First-principles data

compound, symmetry, system, theory, median mean free path of heat carriers [nm], median v_g (heat carriers) [km s⁻¹], median lifetime of the phonons responsible for heat conduction [ps]
Mg₅ZnO₆, #12, at a temperature of 300 K, r2SCAN meta-GGA, 76, 5.3, 12
beta-CdP2, P43212, at 600 K, r2SCAN meta-GGA, 150, 2.3, 47
MgAl10O16, R3m, at 600 K, r2SCAN meta-GGA, 38, 5.7, 5.3
IrAsTe, P213, at 300 K, r2SCAN meta-GGA, 130, 2.7, 39
InGaWO₆, #163, at a temperature of 600 K, r2SCAN meta-GGA, 24, 3.0, 5.6
CuAlP₂S₆, #146, at a temperature of 300 K, r2SCAN+rVV10, 65, 3.6, 18
Ni₂SiO₄, #62, at a temperature of 300 K, r2SCAN+U, 60, 3.9, 14
Cs₆InAs₃, #11, at a temperature of 300 K, r2SCAN+rVV10, 12, 1.2, 8.7
KTlO, #12, at a temperature of 300 K, r2SCAN+rVV10, 29, 1.5, 18
monoclinic SrNb₂O₆, -, at a temperature of 600 K, r2SCAN meta-GGA, 9.6, 3.0, 3.0
GdSI, #59, at a temperature of 300 K, r2SCAN+rVV10, 8.7, 1.5, 6.7
α-quartz-type GaAsO₄, #152, at a temperature of 300 K, r2SCAN meta-GGA, 30, 2.3, 12
Na₂CaVO(PO₄)₂, #62, at a temperature of 600 K, r2SCAN+U, 6.2, 3.6, 1.6
Rb2V3O8, P4bm, at 300 K, r2SCAN+U, 1.2, 1.9, 0.66
Sr3EuRhO6, R-3c, at 300 K, r2SCAN meta-GGA, 25, 2.8, 7.7
CaIr2P2, P3221, at 300 K, r2SCAN meta-GGA, 54, 2.2, 21